## model native oxide of Cu: Cu₂O(100), bridging OH coverage 5.6 per nm², reaction Ru(acac)2(CO)2 → Ru(acac)2(CO)* + CO (Ru(acac)2(CO)2 = bis(acetylacetonato)dicarbonylruthenium), cell footprint 1.43 nm²
optB88-vdW//r2SCAN+rVV10 results
remark: not checked against measurements
E(adsorbed products) − E(separated reactants): -0.05 eV
reaction energy including product desorption, relative to the separated reactants: 0.08 eV
desorption energy E_des of the gas-phase product: 0.12 eV